r²SCAN predicts that monoclinic Mg5 Pd6 Y1 (P2/m, no. 10) has a ⟨q_Bader⟩(Y) of 1.66 e, a ⟨q_Bader⟩(Mg) of 1.58 e and a ⟨q_Bader⟩(Pd) of -1.59 e.
r²SCAN gives monoclinic Al1 Ga2 Mn1 Se6 (C2/c, no. 15) a magnetic moment on the manganese atom of 4.00 Bohr magnetons.
r²SCAN predicts that orthorhombic ordered Hf0.75Ti0.25 (Imm2, no. 44) has a number of 5d electrons per hafnium atom in filled states of 3.1, a centroid of the occupied Hf 5d PDOS (E_F = 0) of -1.78 eV, a number of 3d electrons per titanium atom in filled states of 2.8 and a centroid of the occupied Ti 3d PDOS (E_F = 0) of -1.34 eV.
r²SCAN+rVV10 shifted to the HSE06 gap gives triclinic C15H16ClN3O4 (P-1, no. 2) a static refractive index n(0) of 1.76, an electronic contribution to the dielectric constant of 3.09, a refractive index n (λ = 589 nm) of 1.81, a Δn (long-wavelength limit) of 0.246, a refractive-index anisotropy at 589 nm of 0.290 and a reciprocal dispersive power of 19.
r²SCAN predicts that tetragonal As3 Hf2 Si1 (P-4m2, no. 115) has a resistivity–mean free path product along the worst axis of 68.6 ×10⁻¹⁶ Ω m².
r²SCAN+rVV10 predicts that orthorhombic Cs2 K1 Te3 (Cmcm, no. 63) has a hyperbolic bandwidth of 2.02 eV and a mean ε2 over 800–2500 nm (interband only, no Drude term) of 0.09.
r²SCAN predicts that monoclinic Cu2 H2 K1 O10 S2 (C2/m, no. 12) has a second-order elastic constant C44 of 31.6 GPa, a second-order elastic constant C55 of 26.2 GPa, a second-order elastic constant C66 of 22.0 GPa, a second-order elastic constant C15 of 12.4 GPa, a second-order elastic constant C25 of 10.7 GPa and a second-order elastic constant C35 of 7.0 GPa.
r²SCAN gives orthorhombic Ag1 Au5 Zn6 (Immm, no. 71) a N(E_F) of 0.21 per eV per atom.